Task: estimate the r²SCAN result for Ag4 Sc5 Y1 [P4/mmm].
Answer: interband imaginary permittivity ε″ at 0.5 eV 82, interband imaginary permittivity ε″ at 0.75 eV 45, interband imaginary permittivity ε″ at 1 eV 17, interband imaginary permittivity ε″ at 1.25 eV 16, interband imaginary permittivity ε″ at 1.5 eV 13 and interband imaginary permittivity ε″ at 2 eV 10

Q: What does r²SCAN give for ScPd3Au4 [Immm]?
A: The interband imaginary permittivity ε″ at 0.5 eV is 83, the interband imaginary permittivity ε″ at 0.75 eV is 35, the interband imaginary permittivity ε″ at 1 eV is 25, the interband imaginary permittivity ε″ at 1.25 eV is 23, the interband imaginary permittivity ε″ at 1.5 eV is 19 and the interband imaginary permittivity ε″ at 2 eV is 23.